{"formula": "Bi6Sb2SeSTe10", "sg": "P1", "xc": "PBE+D3(BJ)", "alloy formation enthalpy from the Cm parent compounds Bi3SbSeTe5 and Bi3SbSTe5 [meV per atom]": 0.065}